With r²SCAN, we obtain for the W₅Mo(100) surface (C2/m) (18.9 Å slab) a work function Φ of 4.18 eV.

Calculations on the MgTiZn₂(110) surface (Fm3̄m) (8.9 Å slab) with r²SCAN yield a work function Φ of 4.41 eV.

With r2SCAN+rVV10, we obtain for the Hf₃CoGe₂(100) surface (Pnma) (5.3 Å slab) a work function Φ of 4.26 eV.

Calculations on the ordered Hf₀.₅Ti₀.₅Ni(100) surface (P2₁/m) (14.2 Å slab) with HSE06 yield a work function Φ of 4.08 eV.

With HSE06, we obtain for the ZrTaC₂(100) surface (P4/nmm) (4.8 Å slab) a work function Φ of 3.63 eV.

With r2SCAN+rVV10, we obtain for the TaWCo₄(101̄0) surface (P6₃mc) (4.0 Å slab) a work function Φ of 4.35 eV.

Calculations on the ordered Sb₂Se₀.₅Te₂.₅(100) surface (Imm2) (8.7 Å slab) with r²SCAN yield a work function Φ of 4.23 eV.

Calculations on the YIrGa(001) surface (Pnma) (3.8 Å slab) with HSE06 yield a work function Φ of 2.70 eV.

With HSE06+D3(BJ), we obtain for an atomically thin sheet of Nb₃VTe₈ (R3̄m) (2 ML) (remark: not the ground state; doubtful) a work function Φ of 4.90 eV.

With HSE12s, we obtain for the SrCaAu₂Zn₂(112̄0) surface (P3̄m1) (11.3 Å slab) a work function Φ of 3.32 eV.

Calculations on the V₃Cr₂Ru(110) surface (P4/mmm) (4.1 Å slab) with HSE06 yield a work function Φ of 4.55 eV.

With HSE06, we obtain for the NiSn₂(100) surface (Pnma) (10.1 Å slab) a work function Φ of 4.33 eV.